First-principles data

otherwise H-covered Si(001)-2×1, with its top three layers of Ge, reaction Cl* + H* → HCl(g) (recombinative desorption) with one atom from each of two neighbouring top atoms that aren't dimerised (GeH-Cl and GeH-H), 2.36 nm² cell; HSE06-D3(BJ)//r2SCAN+rVV10 with a ωB97M-V cluster correction (remark: not checked against measurements); reaction energy (to the separated products) 0.54 eV; reaction energy (to the adsorbed products, before desorption) 0.39 eV; desorption energy of the gaseous product 0.15 eV